Computed values

Within LAK on r2SCAN geometries, an O atom (bonded to 1 In, 1 Ga and 1 Zn; 3.31 Å from the defect) at an O vacancy holding one H (charge +1; as H on metal; the missing O was bonded to 2 In and 1 Ga; nearest metals Ga at 1.7 Å, In at 2.2 Å, In at 2.3 Å, Zn at 2.7 Å and Zn at 3.5 Å) in amorphous 4:2:3 indium-gallium-zinc oxide (remark: such values missed their lab check; a learned potential made the glass) is found to have a ¹⁷O C_Q of 5.84 MHz. An O atom (bonded to 2 In and 1 Zn; 3.24 Å from the defect) at interstitial H (charge -1; as H on metal; nearest metals Ga at 1.6 Å, Zn at 2.9 Å, Ga at 3.2 Å, In at 3.2 Å and Ga at 3.3 Å) in amorphous InGaZnO4 was studied in r²SCAN (remark: such values missed their lab check; a learned potential made the glass; usually not the lowest form at this charge), where its ¹⁷O C_Q equals 5.57 MHz and its quadrupole asymmetry parameter η equals 0.03. An O atom (bonded to 3 In at 2.10 to 2.13 Å) in amorphous-phase In2O3 (sample 2, generated by quenching, no defect introduced) was studied in r²SCAN (remark: such values missed their lab check; a learned potential made the glass), where its ¹⁷O C_Q equals 5.25 MHz and its quadrupole asymmetry parameter η equals 0.89. An O atom (bonded to 1 In, 1 Ga and 2 Zn; 3.51 Å from the defect) at interstitial H (charge -1; as a hydroxyl; nearest metals Zn at 2.4 Å, Zn at 2.5 Å, Zn at 2.6 Å, In at 2.8 Å and Zn at 3.1 Å) in amorphous In-Ga-Zn oxide (In:Ga:Zn = 1:1:2) was studied in r²SCAN (remark: such values missed their lab check; a learned potential made the glass; it may ionize in a larger cell; metals trap two of the electrons, and in HSE06 such forms are almost never as stable as charge +1), where its ¹⁷O C_Q equals 2.71 MHz and its quadrupole asymmetry parameter η equals 0.47.